{"compound": "Ba3(AsO4)2", "space_group": "R-3m", "method": "r2SCAN, quasi-harmonic to first order", "r2SCAN-calculated mean Grüneisen constant at 300 K": 1.73, "isochoric temperature derivative of pressure at 300 K from r2SCAN [MPa/K]": 3.53}